According to r²SCAN, TiCu5 (F-43m) has a formation energy of -0.01 eV per atom. At the PBE0 level, Cl2 Li1 Rb1 (P3_121) shows a formation energy of -2.03 eV per atom. According to r2SCAN+U, Sc2GaTiO6 (Pna21) has a formation energy of -3.31 eV per atom. According to r²SCAN, Ba1 Mn1 O2 (Imma) has a formation energy of -2.34 eV per atom. At the r²SCAN level, As1 Ge1 Mn2 (P-6m2) shows a formation energy of -0.29 eV per atom. According to HSE06, Cr2O3 (R32) has a formation energy of -2.32 eV per atom. Experiment gives Cr2O3 (R-3c) a formation enthalpy of -1139.7 kJ/mol (298 K). According to r2SCANh, gamma-In2Se3 (P61) has a formation energy of -0.73 eV per atom. Measurements on In2Se3 (phase not stated) find a formation enthalpy of -82 kcal/mol (298 K). According to r2SCAN+U, B1 Co1 Mn1 O5 (P2_1/c) has a formation energy of -1.79 eV per atom. According to r2SCAN+U, Cu1 O3 Pr1 (Pnma) has a formation energy of -2.18 eV per atom. According to r2SCAN+rVV10, Ga1 O1 P1 Zn1 (P3) has a formation energy of -0.98 eV per atom. At the r2SCAN+U level, Cr1 Ge2 O6 (I4_1md) shows a formation energy of -1.95 eV per atom. According to r2SCAN+rVV10, As1 Cd2 F1 Se4 (P2_1/m) has a formation energy of -0.69 eV per atom. According to r2SCAN+rVV10, Mg1 Te6 Y2 Zr1 (Fdd2) (no spin) has a formation energy of -1.31 eV per atom. According to r²SCAN, Cr2 W1 (I4/mmm) has a formation energy of 0.18 eV per atom. According to r²SCAN, Mn2 Mo1 Ti1 (Fm-3m) has a formation energy of -0.03 eV per atom. At the r²SCAN level, Ba3 O5 Zr1 (C2/c) shows a formation energy of -3.23 eV per atom. At the r²SCAN level, Ba2 Fe1 N3 Sr1 (P2_1/m) shows a formation energy of -0.75 eV per atom. According to r²SCAN, NbGe6 (P-1) has a formation energy of -0.04 eV per atom. According to r²SCAN, Au1 Sc1 Si1 (P6_3/mmc) has a formation energy of -0.74 eV per atom. At the HSE06 level, Ba2 Ir1 Mg1 O6 (Fm-3m) shows a formation energy of -2.08 eV per atom. According to r2SCAN+rVV10, Mo3Te5 (C2/m) has a formation energy of -0.26 eV per atom. At the r²SCAN level, Ge1 Li8 N2 O3 (I-4m2) shows a formation energy of -1.43 eV per atom. At the r²SCAN level, Ag1 C1 Mo6 (P4/nmm) shows a formation energy of 0.04 eV per atom. At the r2SCAN+rVV10 level, Ag2 Mo1 Pt1 Te6 (P-3) shows a formation energy of -0.20 eV per atom.